Computed values

Crystal	Space group	System	Functional	Density of states within about 0.4 eV of the Fermi level [states/eV per atom]
yuanjiangite (SnAu)	-	point defect Ga_{Au}, 12.5% Ga substitution	HSE	0.337
monoclinic Ag3PtMg2	P2/m	-	SCAN+rVV10	0.285
trigonal TiZrHf4N6	P3	neutral point defect V_{N}, 36-site supercell	GGA-PBEsol	0.302
Ni6AgIn4Bi	Imm2	Co substituting for Ni (site 1 of 2), 1 in 18	HSEsol	0.333